First-principles data

When CrP₂ (P6₃/mmc) is calculated with PET-OMat-S (machine-learned potential), the minimum optical phonon frequency ω_min at the Γ point (imaginary modes negative) is 119.1 cm⁻¹.
We ran DFT-PBEsol on Ni₅Ag₃ (Cmmm) and found that its minimum optical phonon frequency ω_min at the Γ point (imaginary modes negative) is 79.59 cm⁻¹.